Q: What does PBEsol+DMFT give for YTiPt6 in #123 (+3.38% shear deformation between [110] and [001])?
A: The highest long-lived on-site d-electron moment in the paramagnetic (PM) phase is 0.000 μ_B, the largest instantaneous d-electron local moment is 1.557 μ_B and the mass enhancement factor is 1.006.

Task: estimate the PBEsol+DMFT result for TaFe6Ga in #123 (+1.5% axial strain in the [001] direction).
Answer: highest long-lived on-site d-electron moment in the paramagnetic (PM) phase 1.471 μ_B and largest instantaneous d-electron local moment 2.157 μ_B

Task: estimate the PBEsol+DMFT result for beta-molybdenum digermanide ((100) plane strained biaxially by -2.4%).
Answer: highest long-lived on-site d-electron moment in the paramagnetic (PM) phase 0.060 μ_B, largest instantaneous d-electron local moment 1.701 μ_B and mass enhancement factor 1.074

Q: What does PBEsol+DMFT give for Mg2PdGaO6 in #146?
A: The highest long-lived on-site d-electron moment in the paramagnetic (PM) phase is 0.181 μ_B, the largest instantaneous d-electron local moment is 1.210 μ_B and the mass enhancement factor is 1.067.

Q: What does PBEsol+DMFT give for MnFeZrGe2 in #119 (at 6 GPa)?
A: The highest long-lived on-site d-electron moment in the paramagnetic (PM) phase is 2.470 μ_B and the largest instantaneous d-electron local moment is 2.876 μ_B.

Task: estimate the PBEsol+DMFT result for SrRhO3 in #194.
Answer: highest long-lived on-site d-electron moment in the paramagnetic (PM) phase 0.189 μ_B, largest instantaneous d-electron local moment 1.351 μ_B and mass enhancement factor 1.146

Task: estimate the PBEsol+DMFT result for Co7Al in #225 ((001)-plane biaxial strain: +2.25%, cell clamped out of plane).
Answer: highest long-lived on-site d-electron moment in the paramagnetic (PM) phase 0.718 μ_B, largest instantaneous d-electron local moment 1.644 μ_B and mass enhancement factor 2.063

Q: What does PBEsol+DMFT give for Pt3Fe3Cu2 in #65?
A: The highest long-lived on-site d-electron moment in the paramagnetic (PM) phase is 2.711 μ_B and the largest instantaneous d-electron local moment is 2.882 μ_B.